HSE06@PBE run on monoclinic GeSi3 [C2/m, no. 12], at 3 gigapascals finished: theoretical lowest direct bandgap = 1.414 eV